When adsorbed AlClF on the Al-terminated ZrAl3(110) slab in the D0₂₃ structure is calculated with RPBE//rev-vdW-DF2 (remark: the same calculation in rev-vdW-DF2 missed its lab check), the formation energy (against Al(s), HCl(g), HF(g) and H2(g)) is -3.15 eV. We ran optB88-vdW//rev-vdW-DF2 on AlClI3 adsorbed on Al-terminated NiAl(100) (remark: the same calculation in rev-vdW-DF2 missed its lab check; an adsorbate has partly split; some starts fell apart, so it may be short-lived) and found that its formation energy (against Al(s), HCl(g), HI(g) and H2(g)) is -8.31 eV. We ran rev-vdW-DF2 on CH2C(CH)NH adsorbed on θ-CuAl2(101) (Al/Cu-terminated) (remark: this method missed its lab check; a pose that displaces a surface atom is lower) and found that its formation energy (against CH4(g), NH3(g) and H2(g)) is 3.35 eV. When Ir(CH2CHCHCH2)Cp adsorbed on Ir(211) precovered with 7.7 O per nm² (1.82 nm² cell) is calculated with rev-vdW-DF2 (remark: this method missed its lab check on clean surfaces), the formation energy (against Ir(CH2CHCHCH2)Cp(g)) is -2.33 eV and the change in adsorption energy from the clean surface (positive if weaker) is 2.13 eV. We ran HSE06 on interstitial H near the pseudomorphic Al0.5Ga0.5N/GaN(0001) interface (2.4 Å into the Al0.5Ga0.5N from interface 1, the Ga face, (0001), of GaN against Al0.5Ga0.5N, bonded to 1 N at charge +1, bonded to 1 Al + 2 Ga at charge -1, Fermi level at the VBM of GaN, against H2 molecules) (remark: one site in one model; not checked against measurements) and found that its formation energy (charge +1) is -0.58 eV, its formation energy (charge 0) is 2.98 eV and its formation energy (charge -1) is 4.84 eV. When C interstitial near the polar-face interfaces of SiO2 on 4H-SiC, model 3 (4.8 Å into the amorphous SiO2 from interface 1, the Si face, (0001), of 4H-SiC against SiO2, bonded to 1 O + 1 Si at charge +2, bonded to 1 O + 2 Si at charge -2, Fermi level at the VBM of 4H-SiC, against graphite) is calculated with HISS (remark: one site in one model; includes a wider rearrangement of the stack; the defect moves or rebonds away from this site; not checked against measurements), the formation energy (charge 0) is 4.37 eV. When CHCCHCH(O)CC adsorbed on Rh(100) is calculated with r²SCAN+rVV10//rev-vdW-DF2 (remark: the same calculation in rev-vdW-DF2 missed its lab check), the formation energy (against CH4(g), H2O(g) and H2(g)) is 7.05 eV. When Ru(dmbd)(CO)2 adsorbed on Al/Ru-terminated RuAl(110) (dmbd: 2,3-dimethylbutadiene) is calculated with RPBE//rev-vdW-DF2 (remark: the same calculation in rev-vdW-DF2 missed its lab check), the formation energy (against Ru(s), CH4(g), H2O(g) and H2(g)) is 9.31 eV.